{"compound": "N replacing O near the interface of an amorphous SiO₂ layer on amorphous InGaZnO₄", "system": "3.0 Å into the amorphous InGaZnO4 from interface 1, at a site bonded to 1 Ga + 1 In + 2 Zn", "method": "HSE06", "remark": "one site in one model; shallow levels aren't counted; includes a wider rearrangement of the stack; a more oxidized form may be more stable", "lowest-formation-energy charge state with the Fermi level at the valence band edge of amorphous InGaZnO₄ [e]": 5, "stable charge state at the CBM of amorphous InGaZnO₄ [e]": -1}